Simulation summary

## glassy GeTeS (atomic ratio Ge:Te:S = 32:20:48)
r2SCAN with HSE06's shift results
remark: a learned potential made the glass; this method failed a lab check: Tauc gap, between like materials
calculated Tauc gap: 1.20 eV

## amorphous Si80B12Al8 oxynitride with 78% N
r2SCAN with HSE06's shift results
remark: a learned potential made the glass
calculated Tauc gap: 4.54 eV
refractive index at 633 nm: 1.944

## amorphous Sb44S39Te17
r2SCAN with HSE06's shift results
remark: a learned potential made the glass; this method failed a lab check: Tauc gap, between like materials
calculated Tauc gap: 0.933 eV

## glassy Si–Y–B–O (16.5 at.% Si, 12.8 at.% Y, 7.3 at.% B and 63.3 at.% O)
r2SCAN with HSE06's shift results
remark: a learned potential made the glass
calculated Tauc gap: 6.49 eV
refractive index at 633 nm: 1.704

## glassy SbPTeS (atomic ratio Sb:P:Te:S = 5:15:45:35)
r2SCAN with HSE06's shift results
remark: a learned potential made the glass; this method failed a lab check: Tauc gap, between like materials
calculated Tauc gap: 0.832 eV

## amorphous Si45Ba29Al17B9 oxide
r2SCAN with HSE06's shift results
remark: a learned potential made the glass
calculated Tauc gap: 6.29 eV
refractive index at 633 nm: 1.610

## glassy Si–B–O–N (35.1 at.% Si, 7.2 at.% B, 11 at.% O and 46.7 at.% N)
r2SCAN with HSE06's shift results
remark: a learned potential made the glass
calculated Tauc gap: 4.52 eV
refractive index at 633 nm: 1.949

## glassy Nb–Ti–Si–O (14.5 at.% Nb, 14.5 at.% Ti, 1.9 at.% Si and 69.1 at.% O)
r2SCAN with HSE06's shift results
remark: a learned potential made the glass
calculated Tauc gap: 4.17 eV
refractive index at 633 nm: 2.247

## glassy La–Hf–O–N (34.6 at.% La, 8.7 at.% Hf, 31.8 at.% O and 25 at.% N)
r2SCAN with HSE06's shift results
remark: a learned potential made the glass
calculated Tauc gap: 2.94 eV
refractive index at 633 nm: 2.424

## glassy Si–Al–O (18.8 at.% Si, 17.4 at.% Al and 63.8 at.% O)
r2SCAN with HSE06's shift results
remark: a learned potential made the glass
calculated Tauc gap: 6.23 eV
refractive index at 633 nm: 1.548

## glassy B–Si–Li–O (17.4 at.% B, 13.7 at.% Si, 10.4 at.% Li and 58.6 at.% O)
r2SCAN with HSE06's shift results
remark: a learned potential made the glass
calculated Tauc gap: 7.22 eV
refractive index at 633 nm: 1.512

## glassy Ti<sub>25.7</sub>Si<sub>7.7</sub>O<sub>66.7</sub>
r2SCAN with HSE06's shift results
remark: a learned potential made the glass
calculated Tauc gap: 4.10 eV
refractive index at 633 nm: 2.191